Ni23B6 (Fm-3m) by r²SCAN (remark: metallic, and in good metals electrons carry most of the heat) -> B/G 2.47, longitudinal sound velocity v<sub>L</sub> 6.58 km/s, transverse sound velocity 3.37 km/s, average sound speed v<sub>avg</sub> 3.78 km/s, Debye temperature 531 K, minimum lattice contribution to the thermal conductivity 1.7 W/m·K